A neutral Ba vacancy (9-fold site) in Ba8IrO2 in P-1 (33-atom cell) was studied in r2SCAN, where its greatest distance moved by any host atom equals 0.827 Å.

Within r2SCAN, a neutral Ba interstitial in Ba3TaSn2O9 in P4/mmm (30-atom cell) is found to have a greatest distance moved by any host atom of 0.633 Å.

A neutral C self-interstitial in HfZrCS in P-3m1, #164 (32-atom supercell) was studied in r2SCAN, where its greatest distance moved by any host atom equals 0.650 Å.

Neutral B at an interstitial site in Ir2Rh9Co in P4/mmm, #123 (48-atom supercell) was studied in r2SCAN (remark: not the ground state), where its greatest distance moved by any host atom equals 0.142 Å.

Neutral H at an interstitial site in Ba3Nb4O12 in Im-3m, #229 (38-atom supercell) was studied in r2SCAN, where its greatest distance moved by any host atom equals 0.318 Å.

Within PBEsol, a neutral Li interstitial in Tl2CrFeF6 in I4/mmm (30-atom cell) is found to have a greatest distance moved by any host atom of 0.513 Å.

Within r2SCAN, a neutral Al vacancy in AlBNP in Pmc21 (64-atom cell) is found to have a greatest distance moved by any host atom of 0.225 Å.

A neutral N interstitial in Ti2Al5 in P-1 (28-atom cell) was studied in r2SCAN, where its greatest distance moved by any host atom equals 0.116 Å.

Neutral C at an interstitial site in PdTe2 (palladium ditelluride) in Pnma, #62 (24-atom supercell) was studied in r2SCAN, where its greatest distance moved by any host atom equals 0.551 Å.

A neutral Pb self-interstitial in Ba3Ti2PbO9 in P-3m1, #164 (30-atom supercell) was studied in r2SCAN, where its greatest distance moved by any host atom equals 0.840 Å.

Neutral H at an interstitial site in Ga3NPAs in P3m1, #156 (48-atom supercell) was studied in r2SCAN, where its greatest distance moved by any host atom equals 0.746 Å.

Neutral F at an interstitial site in Hf2ZrGeO8 in I-42m, #121 (24-atom supercell) was studied in r2SCAN, where its greatest distance moved by any host atom equals 0.342 Å.

Within r2SCAN, a neutral Cr vacancy (14-fold site) in Cr8N in P42/mnm (36-atom cell) (remark: doubtful) is found to have a greatest distance moved by any host atom of 0.064 Å.

Within r2SCAN+D3(BJ), neutral Xe at an interstitial site in HfSnTe4 in Cmc21, #36 (36-atom supercell) is found to have a greatest distance moved by any host atom of 2.432 Å.

A neutral Fe vacancy (14-fold site) in Fe6Al2B in P-62m, #189 (27-atom supercell) was studied in r2SCAN, where its greatest distance moved by any host atom equals 0.147 Å.

Within r2SCAN, a neutral O self-interstitial in Zr4O in R-3, #148 (30-atom supercell) is found to have a greatest distance moved by any host atom of 0.045 Å.

Within r2SCAN, a neutral O self-interstitial in SrCu2B2O6 in I4/mcm, #140 (44-atom supercell) (remark: not the ground state) is found to have a greatest distance moved by any host atom of 1.102 Å.

Within r2SCAN, a neutral Nb vacancy in NbPd9Al2 in P4/mmm, #123 (48-atom supercell) (remark: doubtful: the cells may differ in a second way, such as a distortion that only some of them made, so their differences needn't come from the stated change) is found to have a greatest distance moved by any host atom of 0.480 Å.

Within r2SCAN, a neutral P self-interstitial in ordered AlP0.625Sb0.375 in Amm2, #38 (32-atom supercell) is found to have a greatest distance moved by any host atom of 0.508 Å.

Within r2SCAN, neutral Cu at an interstitial site in La3SO3 in R-3, #148 (28-atom supercell) is found to have a greatest distance moved by any host atom of 0.062 Å.

A neutral Ni interstitial in NiNb2S6 in C2/m (27-atom cell) was studied in r2SCAN+rVV10, where its greatest distance moved by any host atom equals 0.052 Å.

Within r2SCAN, neutral H at an interstitial site in ordered AlP0.4Sb0.6 in Imm2, #44 (30-atom supercell) is found to have a greatest distance moved by any host atom of 0.636 Å.

Within r2SCAN, a neutral Ca interstitial in Ca5SbP2 in I4/mcm (32-atom cell) is found to have a greatest distance moved by any host atom of 0.865 Å.

Neutral H at an interstitial site in Mg3Zn8Sn in P3m1, #156 (36-atom supercell) was studied in r2SCAN, where its greatest distance moved by any host atom equals 0.126 Å.